HSE06 on r2SCAN geometries run on amorphous multicomponent oxide with In, Ga and Zn cations in a mole ratio of 3:1:1, In atom (bonded to 6 O; 3.12 Å from the defect) at an O vacancy holding two H (charge 0; as two H on metals; the missing O was bonded to 1 In and 2 Ga; nearest metals Ga at 2.0 Å, Ga at 2.2 Å, In at 2.7 Å, In at 3.4 Å and In at 3.6 Å) (remark: such values missed their lab check, which had only other elements; a learned potential made the glass) finished: quadrupole coupling C_Q of ¹¹⁵In = 273 MHz
r2SCAN run on a-InGaO (In:Ga = 2:1), In atom (bonded to 6 O at 2.12 to 2.33 Å), defect-free, quenched sample 4 (remark: such values missed their lab check, which had only other elements; a learned potential made the glass) finished: quadrupole coupling C_Q of ¹¹⁵In = -133 MHz, field-gradient asymmetry η = 0.53
LAK on r2SCAN geometries run on a-InZnO (In:Zn = 2:1), In atom (bonded to 6 O; to 5 O without the defect; 3.00 Å from the defect) at interstitial H (charge -1; as a hydroxyl; nearest metals Zn at 2.4 Å, Zn at 2.5 Å, In at 2.7 Å, In at 2.8 Å and In at 3.0 Å) (remark: such values missed their lab check, which had only other elements; a learned potential made the glass; metals trap two of the electrons, and in HSE06 such forms are almost never as stable as charge +1; includes a lasting rearrangement of the glass) finished: quadrupole coupling C_Q of ¹¹⁵In = -167 MHz
r2SCAN run on a-InZnO (In:Zn = 5:1), In atom (bonded to 6 O; 3.17 Å from the defect) at interstitial H (charge +1; as a hydroxyl; nearest metals In at 2.4 Å, In at 2.6 Å, Zn at 2.8 Å, In at 2.8 Å and In at 2.8 Å) (remark: such values missed their lab check, which had only other elements; a learned potential made the glass) finished: quadrupole coupling C_Q of ¹¹⁵In = 281 MHz, field-gradient asymmetry η = 0.69
LAK on r2SCAN geometries run on a-InGaO (In:Ga = 3:1), In atom (bonded to 6 O and 1 H; to 6 O without the defect; 2.43 Å from the defect) at interstitial H (charge -1; as H on metal; nearest metals In at 1.9 Å, In at 1.9 Å, In at 2.4 Å, In at 3.1 Å and In at 3.2 Å) (remark: such values missed their lab check, which had only other elements; a learned potential made the glass; usually not the lowest form at this charge; the sign means little, as η is near 1) finished: quadrupole coupling C_Q of ¹¹⁵In = -223 MHz
HSE06 on r2SCAN geometries run on a-InZnO (In:Zn = 1:2), In atom (bonded to 6 O at 2.11 to 2.27 Å) (the higher in coupling of 2 such), defect-free, quenched sample 3 (remark: such values missed their lab check, which had only other elements; a learned potential made the glass) finished: quadrupole coupling C_Q of ¹¹⁵In = 193 MHz